{"compound": "a free-standing (101) film of 6 cation layers cut from tetragonal (P42/nmc) ZrO2", "system": "indexed on a 3.6 × 3.6 × 5.2 Å cell, bare, doped with 2 Sm for Zr and 1 O vacancy per 45 Å² cell, dopants in the second cation layer", "method": "r2SCAN+rVV10", "remark": "not checked against measurements", "average bond-vector change from doping in cation layer 1, counting from the doped side [Å]": 0.53, "average bond-vector change from doping in cation layer 2, counting from the doped side [Å]": 0.35, "average bond-vector change from doping in cation layer 3, counting from the doped side [Å]": 0.13, "average bond-vector change from doping in cation layer 4, counting from the doped side [Å]": 0.06, "average bond-vector change from doping in cation layer 5, counting from the doped side [Å]": 0.03, "average bond-vector change from doping in cation layer 6, counting from the doped side [Å]": 0.06}
{"compound": "amorphous InGaZnO4 quenched at 3 K/ps", "system": "24 In atoms, defect-free, melt-quenched sample 6", "method": "HSE06 on r2SCAN geometries", "remark": "such values missed their lab check, which had only other elements; a learned potential made the glass", "mean absolute ¹¹⁵In NQCC (C_Q) over all In nuclei [MHz]": 204, "mean absolute ¹¹⁵In C_Q of the 13 InO5 sites [MHz]": 219, "mean absolute ¹¹⁵In C_Q of the 10 InO6 sites [MHz]": 184}
{"compound": "ZrCl4 adsorbed on AlN(0001), with three F for every four top Al atoms", "system": "coverage 1.00 per nm², intact", "method": "rev-vdW-DF2//r2SCAN+rVV10", "remark": "not checked against measurements; the slab has an unscreened polarization field; a bond of the surface opens", "adsorption energy, defined as E(adsorbate/surface) − E(surface) − E(free adsorbate) [eV]": -2.85}
{"compound": "hexacoordinate site on the (01-12) face of GaF3", "system": "ligand transfer F* + TiCl4 → Cl* + TiFCl3, which hands Cl to a top Ga atom (originally bonded to 6 F), surface area of 2.01 nm² per cell", "method": "rev-vdW-DF2//r2SCAN+rVV10", "remark": "not checked against measurements", "energy of the deepest well located, relative to the separated reactants [eV]": -1.63, "reaction energy from the deepest bound state found to the separated products [eV]": 1.36}
{"compound": "the transition state of the gas-phase reaction MoCp2 + B(OH)(OSiH3)2 → MoH(OB(OSiH3)2)Cp2", "system": "triplet path; second reactant: a molecular model of boron's hydroxyl; surface modeled: silica", "method": "ωB97X-D3(BJ)", "interatomic distance R(H-O) of the cleaving bond [Å]": 1.62, "H–O Mayer BO (bond being broken)": 0.11, "interatomic distance R(Mo-H) of the incipient bond [Å]": 1.69, "BO_Mayer(Mo–H) of the forming bond": 0.68, "interatomic distance R(Mo-O) of the incipient bond [Å]": 2.78, "BO_Mayer(Mo–O) of the forming bond": 0.14}
{"compound": "rutile SnO2", "space_group": "P42/mnm", "system": "Al on Sn's site, net spin 1 μB at charge 0 and 0 μB at charge -1", "method": "HISS", "remark": "the carrier changes its orbital on the way; such barriers missed their lab check, and real ones can be far lower", "classical electron-capture energy barrier from the crossing of the configuration-coordinate curves, initial charge 0 [eV]": 0.24, "Marcus barrier for electron capture in charge state 0 [eV]": 0.25, "Marcus barrier for hole capture in charge state -1 [eV]": 0.00}
{"compound": "cubic CdTe", "system": "H at an interstitial site complexed with a P-on-Te substitution, charge state 0, C_3v symmetry", "method": "PBEsol at r2SCAN's lattice", "remark": "the structure may be metastable in r2SCAN", "defect bond length d_H-P from a single-k-point calculation in the 64-site supercell [Å]": 1.446}
{"compound": "H-covered Ge(111)", "system": "reaction Si2Cl6(g) + H* → SiCl3* + SiHCl3(g) (exchange with a surface group; the two bonds swap partners) at a surface Ge atom, A = 1.25 nm² per surface cell", "method": "HSE06-D3(BJ)//r2SCAN+rVV10 with a ωB97M-V cluster correction", "remark": "not checked against measurements", "energy barrier measured from the adsorbed state [eV]": 2.15, "ΔE‡ measured from the infinitely separated reactants [eV]": 1.68, "reverse activation barrier measured from the adsorbed final state [eV]": 2.92, "overall kinetic barrier for reaction and desorption (largest cumulative climb between any state and a later one) [eV]": 2.15}
{"compound": "MoC", "space_group": "P-6m2", "system": "interstitial Cr", "method": "optB86b-vdW on r2SCAN geometries", "remark": "not checked against measurements", "solution energy of Cr relative to bulk Cr [eV]": 6.33}
{"compound": "reaction Hf(cyclo[CCHCHCHCH])Cl* → HfCl* + cyclo[CCHCHCHCH]* on Hf/N-terminated HfN(100)", "method": "rev-vdW-DF2", "remark": "the saddle is mainly another motion than the bond's breaking", "breaking Hf-C bond distance at the TS [Å]": 3.77, "ν_imag of the transition state (magnitude, slab frozen) [cm-1]": 49, "q_Bader(ads) at the TS [e]": -1.04, "zero-point vibrational energy correction to the forward reaction barrier [eV]": -0.08}
{"compound": "amorphous form of ZrF4", "system": "reaction Zr* + 4 F* + 3 Ga(NMe2)3(g) → Zr vacancy + ZrF(NMe2)3(g) + 3 GaF(NMe2)2(g) at a top Zr atom (originally bonded to 6 F), surface area of 1.39 nm² per cell", "method": "HSE06-D3(BJ)//r2SCAN+rVV10", "remark": "r2SCAN+rVV10 missed its lab check on which materials etch; one site of one small amorphous model", "energy of the overall reaction per atom removed [eV]": 4.04}
{"compound": "oxygen vacancy near the interface between Al2O3 and As-terminated GaAs(001)", "system": "2.5 Å inside the amorphous Al2O3 layer from interface 1, the top As-terminated (001) GaAs face, 3 Al neighbours bonded", "method": "HSE06", "remark": "one site in one model", "total spin magnetisation in charge state 0 [μ_B]": 0.00, "smallest Al-Al interatomic distance across the vacant site (charge state 0) [Å]": 2.76}
{"compound": "polar Pca2₁ phase of HfO2 with 3.12 cat.% Mg and 6.25 cat.% Nb", "system": "zero stress, single Hf29Nb2MgO64 SQS, homogeneous polarization switching via Pbcm, O ions crossing the cation planes", "method": "HSE06 on r2SCAN+rVV10 geometries", "remark": "not checked against measurements", "ferroelectric switching energy barrier [meV per formula unit]": 187.8}
{"compound": "GaAs", "space_group": "F-43m", "system": "Bi on As's site at the As core of the 90° Shockley partial, Burgers vector 1/6⟨112⟩, line along ⟨110⟩, glide plane (111), core structure: glide set, with the double-period reconstruction, one defect per 16.0 Å of line", "method": "HSE06 on r2SCAN geometries", "remark": "the same calculation in r2SCAN missed its lab check in Si", "segregation energy to the dislocation with E_F at VBM + 0.25 eV, sign chosen so that positive means attraction [eV]": 0.52, "segregation energy to the dislocation with E_F at VBM + 1.11 eV, sign chosen so that positive means attraction [eV]": 0.97}
{"compound": "monoclinic ZrO2", "space_group": "P2_1/c", "system": "Sb-on-Zr substitution, total spin moment of 1 μB in the 0 charge state and 0 μB in the -1 charge state", "method": "HSE06", "remark": "one charge is never the lowest (negative U)", "total mass-weighted distortion ΔQ (0/-1) [amu^½ Å]": 2.17, "largest atom displacement on changing charge state, 0/-1 [Å]": 0.20}
{"compound": "dissociation of adsorbed H2 into 2 adsorbed H on Ru(0001) precovered with 3.1 N,N'-dimethylacetamidinate per nm²", "system": "1.59 nm² cell, Me-amd: N,N'-dimethylacetamidinate", "method": "RPBE//rev-vdW-DF2", "remark": "no saddle was found on the path; the top lies below the separated reactants or products", "energy at the proposed path's maximum minus that of the non-interacting adsorbed products [eV]": 0.80, "energy of the highest point on the proposed path relative to the gas-phase reactant [eV]": 0.03}
{"compound": "ZB AlN containing 16.7% gallium and 16.7% lanthanum (cation basis)", "system": "relaxed lattice parameters and positions (zero stress), one Al32Ga8La8N48 SQS, no configurational averaging", "method": "HSE06 on r2SCAN+rVV10 geometries", "remark": "not checked against measurements; sensitive to the k-mesh or electronic state", "energy above the wurtzite phase [meV per formula unit]": 31.3}
{"compound": "Pca2_1 Hf0.5Zr0.5O2 (010) slab in vacuum (6 cation layers)", "system": "polar axis: c, cation order: alternating Hf/Zr planes, added O (as peroxide): 2 per face per 27 Å² cell", "method": "r2SCAN+rVV10", "remark": "not checked against measurements", "magnitude of the vacuum-level step across the film [eV]": 1.17}
{"compound": "reaction SiH3N(CH3)2* → N(CH3)2* + SiH3* on Ru/Si-terminated CsCl-type RuSi(110) precovered with 12.3 O per nm²", "system": "in-plane cell area 0.97 nm²", "method": "rev-vdW-DF2", "remark": "this method missed its lab check on clean surfaces' barriers; the surface itself rearranges; the layer rearranges into a lower form than its reference; an adsorbed state may be short-lived; it may split as it lands; counts from the reactant's rearranged layer; the top may be too high, as its layer is in a higher form than the reactant's; the search may have missed a lower arrangement of the layer; may include a further rebuilding of the surface", "activation energy from the adsorbed reactant [eV]": 1.98}
{"compound": "Ti-alloyed polar Pca2₁ HfO2 with Ti on 12.5% of cation sites", "system": "in-plane cell vectors of the polar phase's (001) plane scaled by 0% biaxial strain, own orientation of lowest energy, one special quasi-random Hf28Ti4O64 cell", "method": "PBEsol", "remark": "not checked against measurements", "shortest lattice parameter of the pseudocubic cell [Å]": 4.977, "second-longest pseudocubic lattice parameter [Å]": 5.015, "long-axis lattice parameter of the pseudocubic cell [Å]": 5.208}
{"compound": "a-In–Ga–Zn–O with cation ratio In:Ga:Zn = 4:1:1", "system": "In atom (bonded to 6 O; 3.61 Å from the defect) at an O vacancy (charge 0; the missing O was bonded to 3 In and 2 Zn; nearest metals In at 1.5 Å, In at 2.3 Å, In at 2.4 Å, Zn at 2.4 Å and Zn at 2.5 Å)", "method": "r2SCAN", "remark": "such values missed their lab check, which had only other elements; a learned potential made the glass", "C_Q (e²qQ/h) of ¹¹⁵In [MHz]": 119, "EFG asymmetry parameter η": 0.62}
{"compound": "layered La-doped Pca2₁ HfO2, La on 6.25% of cation sites filling adjacent cation planes ⊥ b in turn, with compensating vacancies on 1.56% of O sites", "system": "mechanically free, Hf30La2O63 cell, monodomain, long axis as 1, polarization as 3, sign of P taken from the fluorite reference", "method": "HSE06", "remark": "not checked against measurements", "piezoelectric stress coefficient e33 [C/m2]": -1.56, "piezoelectric stress coefficient e31 [C/m2]": -2.29, "piezoelectric stress coefficient e32 [C/m2]": -1.51, "piezoelectric stress coefficient e15 [C/m2]": -0.49, "piezoelectric stress coefficient e24 [C/m2]": 0.43}
{"compound": "rhombohedral YOF", "space_group": "R-3m", "system": "vanadium-on-Y substitution", "method": "DD-RSH-CAM", "remark": "less sure for a partly filled d or f shell; the carriers may be the host's own; a charge may not be stable; the host's gap may be too wide; this method missed its lab check", "transition level ε(3-/4-) measured from the VBM [eV]": 8.07, "transition level ε(3-/4-) measured down from the CBM [eV]": 0.46}
{"compound": "monolayer h-BN", "system": "reaction H2O → OH* + H* (dissociative adsorption), 1.35 nm² cell", "method": "RPBE//r2SCAN+rVV10", "remark": "not checked against measurements", "adsorption energy E_ads of the reactant (negative = exothermic) [eV]": 0.03, "E(product) − E(separated reactants) [eV]": 1.43}
{"compound": "single Ca atom on unsupported 1H-phase MoSe2 monolayer with a pore left by removing one Mo and its full shell of six Se", "method": "r2SCAN+rVV10", "remark": "this method missed its lab check; the empty opening is metastable", "E_b at the lowest-energy site, relative to the free atom (positive = bound) [eV]": 5.49, "transition-state energy relative to the isolated atom, for passage through the sheet [eV]": -5.17, "energy at the most stable site relative to bulk Ca [eV]": -3.25, "energy of the penetration transition state referenced to bulk Ca [eV]": -2.94, "most favorable site energy, adatom on the perfect sheet as reference [eV]": -4.06, "transition-state energy for passing through the sheet, relative to an adatom on the pristine sheet [eV]": -3.75}
{"compound": "pristine (001) facet of m-HfO2", "system": "surface O atom (bonded to 2 Hf, and to B of the adsorbate; level with the adsorbate-free surface's top heavy atom) beside intact adsorbed BCl3, surface concentration Γ = 0.95 nm⁻²", "method": "r2SCAN ΔSCF on r2SCAN+rVV10 geometries", "remark": "its lab check passed, but had no case like this; the surface is metastable, as it has a lower form; at best metastable, as a reacted form is lower; a bond of the surface opens", "O 1s core ionization energy (relative to the vacuum level of the surface with no adsorbate, calibrated using one experimental peak) [eV]": 537.24, "O 1s core-level shift with respect to the substrate line [eV]": 1.20, "initial-state contribution to the O 1s core-level shift relative to the substrate peak [eV]": 0.54, "O 1s XPS shift due to final-state effects, measured from the substrate's own peak [eV]": 0.66}
{"compound": "MoSi2", "space_group": "I4/mmm", "system": "Rh impurity, element-rich limits at μ_i = μ_i(pure element) or where a vacancy formation energy reaches zero, other compounds neglected", "method": "r2SCAN", "remark": "not checked against measurements; may not be converged with the cell's size; this route is in doubt", "equilibrium interstitial diffusion activation energy Q in the Mo-rich limit, measured from its lowest-energy site [eV]": 5.71, "equilibrium interstitial diffusion activation energy Q in the Si-rich limit, measured from its lowest-energy site [eV]": 7.12}
{"compound": "the aqueous cleavage of the B-N bond of B(NH2)2-NHB(NH2)2 (a cluster model of boron nitride) by HF", "system": "3 further explicit waters, etchant at 1 mol/L, associative path", "method": "r2SCAN-D4/SMD//B3LYP-D4", "remark": "this method missed its lab check; in ωB97M-V/SMD it lies below a neighboring minimum, so is no barrier from that side", "G(TS2) − G(separated reactants) for H transfer at 25 °C [kJ mol⁻¹]": 11.3, "free energy of the H-transfer transition state TS3 relative to the isolated reactants at 25 °C [kJ mol⁻¹]": 9.4}
{"compound": "Mg interstitial in a-HfO2", "system": "E_F at midgap", "method": "r2SCAN", "remark": "not checked against measurements; a learned potential made the glass", "stable charge state q [e]": 2}
{"compound": "reaction of Si(CH3)2(NH2)–NHSiH3 (model compound for SiCN) with H3PO4 and the H3O⁺ ion that cleaves the Si–N linkage in water", "system": "extra explicit H2O: 3, etchant: 1 mol/L, preassociated, mechanism: associative", "method": "ωB97M-V/SMD//B3LYP-D4", "remark": "this method missed its lab check; the vibrations don't confirm a saddle; ωB97M-V's Si-N barriers are far below those from measured etch rates", "maximum Gibbs energy rise from the reactants or any minimum to a later transition state at 25 °C [kJ mol⁻¹]": 21.1, "log10 of the Eyring rate constant per bond (s⁻¹) at 25 °C and 1 M preassociated etchant": 9.1}
{"compound": "O–H bond scission in adsorbed OH on Ir(211) with an O precoverage of 9.1 × 10^14 cm⁻²", "system": "in-plane cell area 1.09 nm²", "method": "harmonic transition-state theory on optB88-vdW//rev-vdW-DF2", "remark": "the same calculation in rev-vdW-DF2 missed its lab check on clean surfaces' barriers; the layer rearranges into a lower form than its reference; the layer rearranges into a higher form than its reference, and a lower one may exist; the layer has a lower arrangement that the search missed; the search may have missed a lower arrangement of the layer", "log10 of the reverse rate constant in s⁻¹ at 300 °C, per site at unit coverages": 8.3}
{"compound": "RuCp2 adsorbed on hydroxylated MgO(111), with 13.1 bridging OH per nm²", "system": "undissociated, 1.09 molecules/nm²", "method": "r2SCAN+rVV10", "E_def,surf [eV]": 0.06, "ΔE_def of the adsorbate [eV]": 0.00, "E_int between the deformed adsorbate and surface [eV]": -0.67, "nonlocal correlation contribution to the adsorption energy (dispersion) [eV]": -0.42}